[PBE+D3(BJ)] HfZrCl8 (P2): unit-cell parameter a = 6.192 Å, b = 7.371 Å, lattice parameter c = 6.308 Å, mass per unit volume = 3.370 g cm⁻³, mean distance to the closest neighbouring atom = 2.388 Å, lattice parameter β (conventional cell) = 108.8 °
[LDA] Pb3ZrTi2O9 (Pmm2), -1.5% biaxial strain in the (100) plane: hole effective mass mh* harmonically averaged over directions = 0.449 m₀, strain-induced change in total energy = 4.599 meV atom⁻¹, average in-plane stress (σxx + σyy)/2 (tensile > 0) = -3.637 GPa
[GGA-PBEsol] WTa7 (P2/m): average Ta-site bond length (8 nearest neighbors) = 2.829 Å
[GGA-PBEsol] TiWCo4 (F-43m): formation energy per atom = -0.16 eV per atom
[LDA] Ni (nickel): bulk modulus B0 = 265 GPa [experiment: bulk modulus 186 GPa (fcc)]
[RPBE] MoSeTe, sheet (remark: doubtful): mean density of states in a window of roughly ±0.2 eV centred on EF = 0.186 states/eV per atom
[SevenNet-l3i5 (machine-learned potential)] SnZrO3 (R3m): Hill shear modulus = 40.10 GPa, polycrystalline Young's modulus (Hill) = 107.2 GPa, C11 = 202.2 GPa, C12 = 108.1 GPa, C13 = 67.36 GPa, C33 = 133.3 GPa
[GGA-PBEsol] CuZn2O3 (Cm): average Cu-site bond length (4 nearest neighbors) = 1.956 Å
[HSE] SnPtS4 (C2/m): calculated band gap = 1.70 eV
[GFN1-xTB (tight binding)] WMo2ReS8 (Pmm2), +3% uniaxial strain along [100], other dimensions held (remark: doubtful: it relaxed to a cell whose proportions differ from the given one's by over 8%): mean density of states in a window of roughly ±0.4 eV centred on EF = 0.208 states/eV per atom, strain-induced change in total energy = 6.459 meV atom⁻¹, uniaxial stress (+ tensile, − compressive) = 3.974 GPa
[WC] SrHfO3 (strontium hafnate) (Imma), ε_biax = -3% in the (001) plane: cell volume per atom = 13.0 A^3/atom
[HSE06+D3(BJ)] ordered Ga0.2Al0.8P0.8As0.2 (R3m), at p = 6 GPa: calculated band gap = 1.95 eV